DFT results

When an O atom (bonded to 1 Ga and 3 Zn; 3.53 Å from the defect) at an O vacancy (charge +2; the missing O was bonded to 1 In, 2 Ga and 1 Zn; nearest metals Ga at 2.4 Å, Zn at 2.5 Å, In at 2.5 Å, Ga at 2.8 Å and Ga at 3.6 Å) in amorphous InGaZnO_x (In/Ga/Zn molar ratio 1/2/1) is calculated with r²SCAN (remark: not checked against measurements; a learned potential made the glass; without the cell's charged background, about 0.2 eV higher per unit of positive charge; with the core hole its sign may differ), the initial-state O 1s binding-energy shift (relative to its element's mean in the defect-free film) is 0.03 eV and the initial-state O 1s binding-energy shift (relative to the same atom without the defect) is 0.29 eV.
When an O atom (neighbours Ga at 1.88 Å (which has 4 O), Ga at 2.00 Å (3 O), Zn at 2.08 Å (4 O), Zn at 2.30 Å (4 O); 2.47 Å from the defect) at an O vacancy (charge 0; the missing O was bonded to 2 Ga and 2 Zn; nearest metals Ga at 1.5 Å, Zn at 1.8 Å, Zn at 1.9 Å, Ga at 2.4 Å and Zn at 3.5 Å) in amorphous InGaZnO4 (cooled at 3 K/ps) is calculated with r²SCAN (remark: not checked against measurements; a learned potential made the glass; with the core hole its sign may differ), the initial-state O 1s binding-energy shift (relative to its element's mean in the defect-free film) is 0.57 eV and the initial-state O 1s binding-energy shift (relative to the same atom without the defect) is 0.47 eV.
We ran r²SCAN on an O atom (bonded to 1 Ga and 2 Zn; 3.69 Å from the defect) at interstitial H (charge +1; as a hydroxyl; nearest metals Zn at 2.4 Å, In at 2.5 Å, In at 2.8 Å, In at 3.0 Å and In at 3.1 Å) in amorphous In-Ga-Zn oxide (In:Ga:Zn = 5:1:3) (remark: not checked against measurements; a learned potential made the glass; without the cell's charged background, about 0.2 eV higher per unit of positive charge; with the core hole its sign may differ) and found that its initial-state O 1s binding-energy shift (relative to its element's mean in the defect-free film) is -0.26 eV and its initial-state O 1s binding-energy shift (relative to the same atom without the defect) is 0.37 eV.
We ran r²SCAN on an O atom (bonded to 4 In; 3.22 Å from the defect) at an O vacancy (charge 0; the missing O was bonded to 1 In and 3 Zn; nearest metals In at 1.2 Å, Zn at 2.0 Å, Zn at 2.4 Å, Zn at 2.8 Å and Zn at 3.3 Å) in amorphous InGaZnO_x (In/Ga/Zn molar ratio 3/1/1) (remark: not checked against measurements; a learned potential made the glass; with the core hole its sign may differ) and found that its initial-state O 1s binding-energy shift (relative to its element's mean in the defect-free film) is 0.18 eV and its initial-state O 1s binding-energy shift (relative to the same atom without the defect) is 0.02 eV.
When an O atom (bonded to 2 In and 1 Zn; 3.96 Å from the defect) at an O vacancy holding two H (charge +2; as one H on metal and a hydroxyl; the missing O was bonded to 1 In, 1 Ga and 1 Zn; nearest metals Ga at 2.1 Å, Zn at 2.5 Å, In at 2.7 Å, Zn at 3.3 Å and Ga at 3.5 Å) in amorphous InGaZnO_x (In/Ga/Zn molar ratio 1/3/6) is calculated with r²SCAN (remark: not checked against measurements; a learned potential made the glass; without the cell's charged background, about 0.2 eV higher per unit of positive charge; with the core hole its sign may differ), the initial-state O 1s binding-energy shift (relative to its element's mean in the defect-free film) is -0.02 eV and the initial-state O 1s binding-energy shift (relative to the same atom without the defect) is 0.42 eV.
When an O atom (bonded to 1 In and 2 Ga; to 2 In and 2 Ga without the defect; 2.83 Å from the defect) at an O vacancy (charge 0; the missing O was bonded to 2 In and 1 Ga; nearest metals Ga at 1.5 Å, In at 1.7 Å, In at 2.7 Å, Ga at 3.1 Å and Ga at 3.2 Å) in In-Ga-O in the amorphous phase (In:Ga at. ratio 1:1) is calculated with r²SCAN (remark: not checked against measurements; a learned potential made the glass; with the core hole its sign may differ), the initial-state O 1s binding-energy shift (relative to its element's mean in the defect-free film) is 0.64 eV and the initial-state O 1s binding-energy shift (relative to the same atom without the defect) is 0.10 eV.
We ran r²SCAN on an O atom (neighbours Ga at 1.81 Å (which has 4 O), Zn at 1.92 Å (4 O), Zn at 1.94 Å (4 O)) in amorphous Ga-Zn oxide (Ga:Zn = 1:2) (defect-free, quenched sample 1) (remark: not checked against measurements; a learned potential made the glass) and found that its initial-state O 1s binding-energy shift (relative to its element's mean in the defect-free film) is -0.76 eV.
We ran r²SCAN on an O atom (bonded to 2 Ga and 1 Zn; 3.18 Å from the defect) at an O vacancy holding two H (charge 0; as two H on metals; the missing O was bonded to 1 In and 3 Zn; nearest metals Zn at 1.9 Å, Zn at 2.1 Å, Zn at 2.3 Å, In at 2.6 Å and Zn at 3.1 Å) in amorphous InGaZnO_x (In/Ga/Zn molar ratio 1/1/4) (remark: not checked against measurements; a learned potential made the glass; with the core hole its sign may differ) and found that its initial-state O 1s binding-energy shift (relative to its element's mean in the defect-free film) is 0.16 eV and its initial-state O 1s binding-energy shift (relative to the same atom without the defect) is 0.00 eV.
When an O atom (neighbours Zn at 1.94 Å (which has 5 O), In at 2.04 Å (6 O), In at 2.05 Å (5 O); 3.16 Å from the defect) at an O vacancy (charge 0; the missing O was bonded to 3 In and 1 Zn; nearest metals In at 1.9 Å, In at 2.0 Å, In at 2.4 Å, Zn at 2.7 Å and Ga at 3.6 Å) in amorphous InGaZnO_x (In/Ga/Zn molar ratio 4/1/1) is calculated with r²SCAN (remark: not checked against measurements; a learned potential made the glass; it may ionize in a larger cell; with the core hole its sign may differ), the initial-state O 1s binding-energy shift (relative to its element's mean in the defect-free film) is -0.65 eV and the initial-state O 1s binding-energy shift (relative to the same atom without the defect) is -0.32 eV.
When an O atom (bonded to 2 In and 1 Ga; 1.61 Å from the defect) at interstitial H (charge +1; as a hydroxyl; nearest metals Ga at 2.5 Å, In at 2.6 Å, In at 2.6 Å, In at 2.9 Å and In at 2.9 Å) in In-Ga-O in the amorphous phase (In:Ga at. ratio 1:2) is calculated with r²SCAN (remark: not checked against measurements; a learned potential made the glass; includes a lasting rearrangement of the glass; without the cell's charged background, about 0.2 eV higher per unit of positive charge; with the core hole its sign may differ), the initial-state O 1s binding-energy shift (relative to its element's mean in the defect-free film) is 0.50 eV and the initial-state O 1s binding-energy shift (relative to the same atom without the defect) is 0.53 eV.
When an O atom (bonded to 2 In, 1 Ga and 1 Zn; 3.50 Å from the defect) at interstitial H (charge -1; as a hydroxyl; nearest metals Ga at 2.4 Å, In at 2.6 Å, Zn at 2.7 Å, In at 2.7 Å and In at 2.9 Å) in amorphous InGaZnO_x (In/Ga/Zn molar ratio 3/1/2) is calculated with r²SCAN (remark: not checked against measurements; a learned potential made the glass; metals trap two of the electrons, and in HSE06 such forms are almost never as stable as charge +1; includes a lasting rearrangement of the glass; without the cell's charged background, about 0.2 eV higher per unit of positive charge; with the core hole its sign may differ), the initial-state O 1s binding-energy shift (relative to its element's mean in the defect-free film) is 0.10 eV and the initial-state O 1s binding-energy shift (relative to the same atom without the defect) is -0.04 eV.
When an O atom (bonded to 4 In; 3.55 Å from the defect) at interstitial H (charge +1; as a hydroxyl; nearest metals In at 2.5 Å, In at 2.6 Å, In at 2.9 Å, In at 3.2 Å and Zn at 3.2 Å) in amorphous In-Zn oxide (In:Zn = 1:1) is calculated with r²SCAN (remark: not checked against measurements; a learned potential made the glass; includes a lasting rearrangement of the glass; without the cell's charged background, about 0.2 eV higher per unit of positive charge; with the core hole its sign may differ), the initial-state O 1s binding-energy shift (relative to its element's mean in the defect-free film) is -0.10 eV and the initial-state O 1s binding-energy shift (relative to the same atom without the defect) is -0.09 eV.
When an O atom (bonded to 1 In, 1 Ga and 1 Zn; 2.90 Å from the defect) at an O vacancy (charge 0; the missing O was bonded to 1 In and 2 Ga; nearest metals Ga at 1.5 Å, Ga at 1.6 Å, In at 2.3 Å, Zn at 3.1 Å and Ga at 3.4 Å) in amorphous InGaZnO_x (In/Ga/Zn molar ratio 1/1/2) is calculated with r²SCAN (remark: not checked against measurements; a learned potential made the glass; with the core hole its sign may differ), the initial-state O 1s binding-energy shift (relative to its element's mean in the defect-free film) is -0.12 eV and the initial-state O 1s binding-energy shift (relative to the same atom without the defect) is -0.10 eV.
We ran r²SCAN on an O atom (bonded to 3 In and 1 Ga; to 2 In and 1 Ga without the defect; 3.21 Å from the defect) at an O vacancy (charge 0; the missing O was bonded to 1 In, 1 Ga and 1 Zn; nearest metals Zn at 1.5 Å, Ga at 1.7 Å, In at 2.7 Å, Zn at 3.2 Å and Zn at 3.4 Å) in amorphous InGaZnO_x (In/Ga/Zn molar ratio 5/1/6) (remark: not checked against measurements; a learned potential made the glass; it may ionize in a larger cell; with the core hole its sign may differ) and found that its initial-state O 1s binding-energy shift (relative to its element's mean in the defect-free film) is -0.27 eV and its initial-state O 1s binding-energy shift (relative to the same atom without the defect) is -0.15 eV.
We ran r²SCAN on an O atom (bonded to 2 Ga and 1 Zn; 2.93 Å from the defect) at an O vacancy (charge 0; the missing O was bonded to 2 Ga and 1 Zn; nearest metals Ga at 1.5 Å, Ga at 1.8 Å, Zn at 2.7 Å, Ga at 3.4 Å and Zn at 3.5 Å) in amorphous InGaZnO_x (In/Ga/Zn molar ratio 1/3/2) (remark: not checked against measurements; a learned potential made the glass; with the core hole its sign may differ) and found that its initial-state O 1s binding-energy shift (relative to its element's mean in the defect-free film) is 0.18 eV and its initial-state O 1s binding-energy shift (relative to the same atom without the defect) is -0.04 eV.
We ran r²SCAN on an O atom (neighbours In at 2.07 Å (which has 5 O), In at 2.14 Å (6 O), In at 2.15 Å (5 O), In at 2.19 Å (6 O)) in amorphous InGaZnO_x (In/Ga/Zn molar ratio 10/1/1) (melt-quench model no. 1, without defects) (remark: not checked against measurements; a learned potential made the glass) and found that its initial-state O 1s binding-energy shift (relative to its element's mean in the defect-free film) is -0.18 eV.